Crystal & Space group & Case & Theory & Remark & Fermi contact term for ⁶⁹Ga [MHz] & b(⁶⁹Ga) (axial hf term, A∥ = a + 2b) [MHz] \\
\hline
wurtzite GaN & P63mc & Fe_Ga–V_Ga pair, charge -2, spin 3, about C1 symmetry, nucleus: Ga with 4 N at 1.92 to 1.96 Å, 4.5 Å from the atom with the most spin & PBEsol on HSE06 geometries & not a gapped ground state in this method; the isotropic part lacks core polarization & -12.7 & -0.24 \\
beta-Ga2O3 & C2/m & Fe_Ga, charge 0, spin 5/2, on the Ga site with 6 O at a mean 2.00 Å, about Cs symmetry, nucleus: Ga with 4 O at 1.83 to 1.86 Å, 3.3 Å from the atom with the most spin, mean of 2 alike & r²SCAN on HSE06 geometries & the isotropic part lacks core polarization; in a test radical the isotropic part was over 25% off the all-electron value & 6.45 & 0.78 \\